crystal  space group  case  method  calculated energy band gap [eV]
Ni3Rh2  R-3m  (10-11) face, 4.5 Å thick film  HSE  0.00
LuO3V perovskite  -  (001) face, 5.1 Å thick film  PBEsol+DMFT  1.00